Calculated properties

## S-substituted AlN (P63mc, N-site dopant fraction 1.39%, dopant density 6.7×10²⁰ cm⁻³), neutral dopants in periodic images, cell of undoped host at r2SCAN, C_s, no SOC
TASK on r2SCAN geometries results
remark: not checked against measurements
atom-projected weight of S at the conduction band edge E_C: 0.5 %
CBM spin splitting (minority − majority): -0.118 eV